Compound; System; Method; RPBE ΔE_ads(*C) [eV]
FeSi-type ruthenium monosilicide; (1 0 0) surface plane; RPBE; 2.61